anatase TiO2 (101) (bulk I41/amd, free-standing slab, 6 cation layers) (p(2×1), clean surfaces, 1 substitutional Sr at Ti sites with 1 O vacancy per 39 Å² cell, dopants in the surface cation layer) was studied in PBEsol on r²SCAN+rVV10 geometries (remark: not checked against measurements; includes a lasting rearrangement of the host), where its solution energy (taking up rock-salt SrO and giving off rutile TiO2) equals 0.128 eV per Sr and its change on doping in the vacuum-level step (face near the dopants minus far face) equals -1.97 eV.
Within rev-vdW-DF2, a single Pb atom adsorbed on Si(111) with a monolayer of F (one atop each top-layer Si atom) (remark: the same calculation in r2SCAN+rVV10 missed its lab check on metal adatoms; the adatom is metastable, as it's lower once it enters or rearranges the surface; an idealized termination) is found to have an adsorption energy from the free atom (negative if bound) of -1.234 eV.
Within PBEsol, the band of the C-H stretch of CH3 bonded to N (the 7th highest in wavenumber of 7 such; one mode per cell) at the reacting site after the step Ta(NMe2)5 → Ta(NMe2)4* + NMe2* on Ru(0001) (clean) (in-plane cell area of 1.0 nm²) (remark: such values missed their lab check in r2SCAN+rVV10; another conformer than in r2SCAN+rVV10; the product may have lower forms) is found to have a harmonic wavenumber of 2377 cm-1.
Within detailed balance with unit sticking on rev-vdW-DF2, AlH2(acac) adsorbed on Al/Cu-terminated θ-CuAl2(101) (acac: acetylacetonate) (remark: this method missed its lab check on binding energies) is found to have a log10 of the desorption rate constant in s⁻¹ (200 °C) of 3.6, a log10 of the desorption rate constant in s⁻¹ (300 °C) of 6.4 and a log10 of the desorption rate constant in s⁻¹ (400 °C) of 8.3.
the prereaction complex for the ligand exchange TaHI4(g) + AlH3(g) → TaH2I3(g) + AlH2I(g) (calculated as a singlet) was studied in ωB97X-D3(BJ), where its Al-I distance (bond that the reaction forms) equals 3.49 Å and its Al-I Mayer bond order (bond that the reaction forms) equals 0.00.
Within PBEsol on HSE06 geometries, Mn at the Si position in sinoite (disilicon dinitride oxide) (charge -1, spin 2, about C1 symmetry, nucleus: Si with 1 O at 1.64 Å and 3 N at 1.68 to 1.74 Å, 3.16 Å from the atom with the most spin) (remark: the isotropic part lacks core polarization) is found to have an isotropic ²⁹Si hyperfine coupling a of -5.58 MHz and an axial ²⁹Si hyperfine coupling b (A∥ = a + 2b) of -0.58 MHz.
an intact Ga–O bond close to the SiO2/polar-face GaN interface (0.0 Å into the GaN from interface 1, the Ga face, (0001), of GaN against SiO2, total charge 0, reaction: Ga-O + H2O → Ga-OH + H-O) was studied in HSE06 (remark: one path at one site in one model; not checked against measurements), where its forward barrier equals 0.14 eV.
Cu at the Ga position in 3C-gallium phosphide (charge -1, spin 1/2, about C1 symmetry, nucleus: Cu with 4 P at 2.29 to 2.30 Å, part of the defect and with the most spin) was studied in PBEsol on HSE06 geometries (remark: transition-metal guests' couplings missed their lab check; much of the isotropic part may be the PAW potential's error; the orbital term is left out, and may be large), where its isotropic ⁶³Cu hyperfine coupling a equals -42.5 MHz.
C trapped at a vacancy in Hf in P63/mmc (vacancies in equilibrium, under 1 bar each of CH4 and H2, if no compound forms) was studied in PBEsol on rescaled r²SCAN geometries (remark: not checked against measurements; a site further from the vacancy may bind it more), where its log10 of the solubility in C atoms per host atom (100 °C) equals -14.6 and its log10 of the solubility in C atoms per host atom (400 °C) equals -5.4.
TS1 (SiF3-OSiH3 + H3PO4, Si–O cleavage, SiO2 cluster model, aq.) (2 further explicit waters, etchant at 1 mol/L, associative path; at this point: Si-O forms) was studied in B3LYP-D4/C-PCM, where its Si-O distance (bond to the leaving group) equals 1.600 Å, its magnitude of the imaginary frequency equals 117 cm-1, its Si-O distance (forming bond) equals 2.293 Å and its angle between the forming bond and the bond to the leaving group equals 82 degrees.
B2H6 adsorbed on bare Pd(111) (coverage 0.95 per nm², reacted: split into B2H5 (on Pd) and H (on Pd), 2 B-H bonds opened) was studied in rev-vdW-DF2 (remark: the same calculation in r2SCAN+rVV10 missed its lab check; other products may be lower), where its reactive adsorption energy from the gas (negative if exothermic) equals -1.93 eV.
An O atom (bonded to 4 In; 3.01 Å from the defect) at an O vacancy holding one H (charge -1; as H on metal; the missing O was bonded to 4 In; nearest metals In at 1.7 Å, In at 2.3 Å, In at 2.4 Å, In at 2.7 Å and In at 3.2 Å) in amorphous In-Ga-O with In:Ga = 3:1 was studied in HSE06 on r²SCAN geometries (remark: such values missed their lab check; a learned potential made the glass; it may ionize in a larger cell; metals trap two of the electrons, and in HSE06 such forms are almost never as stable as charge +1), where its quadrupole coupling C_Q of ¹⁷O equals 2.23 MHz.
Within HSE06, Si at the Zr position next to Hf at the Zr position in baddeleyite (zirconia) (charge -1, spin 1/2, about C1 symmetry, nucleus: O with 1 Si at 1.67 Å and 2 Zr at 2.12 to 2.20 Å, 1.67 Å from the atom with the most spin) is found to have an isotropic ¹⁷O hyperfine coupling a of -50.9 MHz, an axial ¹⁷O hyperfine coupling b (A∥ = a + 2b) of -9.49 MHz, a quadrupole coupling eQVzz/h of ¹⁷O of -2.88 MHz, a field-gradient asymmetry η of 0.57, a net spin on the atom (in its Voronoi cell) of 0.057 electrons and a net s spin on the atom (in its PAW sphere) of 0.006 electrons.
Within r²SCAN+rVV10, Al-doped tetragonal (P42/nmc) Hf0.75Zr0.25O2 with Al on 6.25% of cation sites and compensating vacancies on 1.56% of O sites (zero stress, one Hf23Zr7Al2O63 special quasirandom structure (SQS)) (remark: not checked against measurements; the tetragonal cell is distorted, and is tetragonal only on average) is found to have a computed band gap (counting any defect levels) of 4.63 eV.
N at the O position next to Al at the Zr position in HZO (HfZrO4) in Pc (polar orthorhombic phase, Hf and Zr in alternate (001) planes, charge +1, at a 3-fold site of O, C1 symmetry, atom: the defect's N, with 1 O, 1 Al and 1 Hf as neighbours) was studied in r2SCAN, where its single-atom (Einstein) wavenumber (stiffest axis, with all other atoms held) equals 679 cm-1, its single-atom (Einstein) wavenumber (middle axis, with all other atoms held) equals 602 cm-1 and its single-atom (Einstein) wavenumber (softest axis, with all other atoms held) equals 389 cm-1.
Within PBEsol, non-polar orthorhombic (Pbcn) HfO2 with Al on 12.5% of the cation sites, Si on 6.25% of the cation sites and compensating vacancies on 3.12% of the O sites (stress-free, one quasi-random Hf26Al4Si2O62 cell) (remark: not checked against measurements) is found to have a shortest edge of the pseudocubic cell of 4.913 Å, a middle edge of the pseudocubic cell of 5.071 Å and a longest edge of the pseudocubic cell of 5.437 Å.